Simulation summary

| Crystal | Symmetry | System | Theory | Lowest optical-branch frequency at the BZ center (negative for an imaginary mode) [cm^-1] |
|---|---|---|---|---|
| tetragonal B₂PSb | P-4m2 | keeping the B₂PAs lattice | DFT-r2SCAN | 206.8 |